Computed values

Compound & Space group & Theory & Result \\
\hline
Al7 In1 La8 O24 & Pm-3m & r²SCAN shifted to the HSE06 gap & static refractive index n(0) 2.05; electronic part of the relative permittivity (ε_el) 4.19; refractive index at 589 nm 2.08; V_d 40; direct absorption onset at α = 1 μm⁻¹ 5.50 eV; theoretical excess of the optical onset over the energy gap 0.82 eV \\
Co1 Li2 Mn1 O8 P2 & P2_1/m & r²SCAN+U shifted to the HSE06 gap & static refractive index n(0) 1.68; electronic part of the relative permittivity (ε_el) 2.82; refractive index at 589 nm 1.70; long-wavelength birefringence 0.008; birefringence (λ = 589 nm) 0.007; V_d 64 \\
MnTcO4F & C2/m & r²SCAN+U shifted to the HSE06 gap & static refractive index n(0) 2.05; electronic part of the relative permittivity (ε_el) 4.22; refractive index at 589 nm 2.26; long-wavelength birefringence 0.100; birefringence (λ = 589 nm) 0.171; direct absorption onset at α = 1 μm⁻¹ 2.24 eV \\
H7 O8 P3 U1 & P2_12_12_1 & r²SCAN shifted to the HSE06 gap & static refractive index n(0) 1.67; electronic part of the relative permittivity (ε_el) 2.78; refractive index at 589 nm 1.69; long-wavelength birefringence 0.060; birefringence (λ = 589 nm) 0.057; V_d 42 \\
Bi1 Pb2 Rb2 Sb1 & P3m1 & r²SCAN+rVV10 shifted to the HSE06 gap & static refractive index n(0) 3.66; electronic part of the relative permittivity (ε_el) 13.4; refractive index at 589 nm 3.65; long-wavelength birefringence 0.679; birefringence (λ = 589 nm) 1.183; direct absorption onset at α = 1 μm⁻¹ 0.68 eV \\
SrCa3Mn2O8 & P4mm & r²SCAN+U shifted to the HSE06 gap & static refractive index n(0) 2.20; electronic part of the relative permittivity (ε_el) 4.84; refractive index at 589 nm 2.32; long-wavelength birefringence 0.023; birefringence (λ = 589 nm) 0.008; direct absorption onset at α = 1 μm⁻¹ 2.75 eV \\
Bi2 Rb8 Se1 & Immm & r²SCAN+rVV10 shifted to the HSE06 gap & static refractive index n(0) 2.55; electronic part of the relative permittivity (ε_el) 6.51; refractive index at 589 nm 3.06; long-wavelength birefringence 0.060; birefringence (λ = 589 nm) 0.312; direct absorption onset at α = 1 μm⁻¹ 0.81 eV \\
Cl7 Nb3 S1 & P3m1 & r²SCAN+rVV10 shifted to the HSE06 gap & static refractive index n(0) 2.52; electronic part of the relative permittivity (ε_el) 6.35; refractive index at 589 nm 2.26; long-wavelength birefringence 0.398; birefringence (λ = 589 nm) 0.345; direct absorption onset at α = 1 μm⁻¹ 1.73 eV \\
Ag1 La1 Se2 & Cc & r²SCAN+rVV10 shifted to the HSE06 gap & static refractive index n(0) 2.65; electronic part of the relative permittivity (ε_el) 7.03; refractive index at 589 nm 2.92; long-wavelength birefringence 0.090; birefringence (λ = 589 nm) 0.125; direct absorption onset at α = 1 μm⁻¹ 2.73 eV \\
F6 Ni1 Tl2 Zn1 & P4/mmm & r²SCAN+U shifted to the HSE06 gap & static refractive index n(0) 1.83; electronic part of the relative permittivity (ε_el) 3.35; refractive index at 589 nm 1.87; long-wavelength birefringence 0.002; birefringence (λ = 589 nm) 0.003; V_d 34 \\
B1 Cs1 K2 O3 & Pmmn & r²SCAN shifted to the HSE06 gap & static refractive index n(0) 1.64; electronic part of the relative permittivity (ε_el) 2.69; refractive index at 589 nm 1.66; long-wavelength birefringence 0.042; birefringence (λ = 589 nm) 0.046; V_d 47 \\
As2 Co2 O7 & P1 & r²SCAN+U shifted to the HSE06 gap & static refractive index n(0) 1.86; electronic part of the relative permittivity (ε_el) 3.48; refractive index at 589 nm 1.90; long-wavelength birefringence 0.021; birefringence (λ = 589 nm) 0.022; V_d 35 \\
rutile-type CaBr2 & P4_2/mnm & r²SCAN+rVV10 shifted to the HSE06 gap & static refractive index n(0) 1.74; electronic part of the relative permittivity (ε_el) 3.04; refractive index at 589 nm 1.77; long-wavelength birefringence 0.024; birefringence (λ = 589 nm) 0.025; V_d 36 \\
Br8 Ge1 Li6 & Fm-3m & r²SCAN shifted to the HSE06 gap & static refractive index n(0) 1.97; electronic part of the relative permittivity (ε_el) 3.87; refractive index at 589 nm 2.03; V_d 21; direct absorption onset at α = 1 μm⁻¹ 4.21 eV; theoretical excess of the optical onset over the energy gap 0.27 eV \\
Ca2 N3 P1 & Cmce & r²SCAN shifted to the HSE06 gap & static refractive index n(0) 2.13; electronic part of the relative permittivity (ε_el) 4.54; refractive index at 589 nm 2.19; long-wavelength birefringence 0.072; birefringence (λ = 589 nm) 0.085; V_d 27 \\
Ge1 O4 Pt1 & P2/m & r²SCAN shifted to the HSE06 gap & static refractive index n(0) 2.50; electronic part of the relative permittivity (ε_el) 6.27; refractive index at 589 nm 2.41; long-wavelength birefringence 0.177; birefringence (λ = 589 nm) 0.205; direct absorption onset at α = 1 μm⁻¹ 1.41 eV \\
Hf1 Rb3 S8 Y3 & R-3m & r²SCAN+rVV10 shifted to the HSE06 gap & static refractive index n(0) 2.17; electronic part of the relative permittivity (ε_el) 4.72; refractive index at 589 nm 2.29; long-wavelength birefringence 0.123; birefringence (λ = 589 nm) 0.160; V_d 13 \\
Rb1 Te5 Tl1 & Cm & r²SCAN+rVV10 shifted to the HSE06 gap & static refractive index n(0) 4.17; electronic part of the relative permittivity (ε_el) 17.4; refractive index at 589 nm 4.57; long-wavelength birefringence 1.487; birefringence (λ = 589 nm) 2.923; direct absorption onset at α = 1 μm⁻¹ 0.90 eV \\
Br1 F4 Pb2 Tl1 & P4/mmm & r²SCAN shifted to the HSE06 gap+SOC & static refractive index n(0) 2.00; electronic part of the relative permittivity (ε_el) 4.01; refractive index at 589 nm 2.08; long-wavelength birefringence 0.063; birefringence (λ = 589 nm) 0.076; V_d 18 \\
Er1 Li1 S1 Se1 & R3m & r²SCAN shifted to the HSE06 gap & static refractive index n(0) 2.39; electronic part of the relative permittivity (ε_el) 5.70; refractive index at 589 nm 2.52; long-wavelength birefringence 0.103; birefringence (λ = 589 nm) 0.135; V_d 14 \\
Rb2AgI3 & Pnma & r²SCAN+rVV10 shifted to the HSE06 gap & static refractive index n(0) 1.88; electronic part of the relative permittivity (ε_el) 3.52; refractive index at 589 nm 1.93; long-wavelength birefringence 0.014; birefringence (λ = 589 nm) 0.020; V_d 21 \\
Am1 Ba1 F5 & C2/c & r²SCAN shifted to the HSE06 gap & static refractive index n(0) 1.56; electronic part of the relative permittivity (ε_el) 2.44; refractive index at 589 nm 1.57; long-wavelength birefringence 0.016; birefringence (λ = 589 nm) 0.017; V_d 80 \\
Na1 Np1 O4 Rb2 & P2/m & r²SCAN shifted to the HSE06 gap & static refractive index n(0) 1.82; electronic part of the relative permittivity (ε_el) 3.32; refractive index at 589 nm 1.87; long-wavelength birefringence 0.177; birefringence (λ = 589 nm) 0.238; V_d 21 \\
Ba13Sn8Si6As22 & I-42m & r²SCAN+rVV10 shifted to the HSE06 gap & static refractive index n(0) 3.31; electronic part of the relative permittivity (ε_el) 11.0; refractive index at 589 nm 4.20; long-wavelength birefringence 0.103; birefringence (λ = 589 nm) 0.172; direct absorption onset at α = 1 μm⁻¹ 1.41 eV \\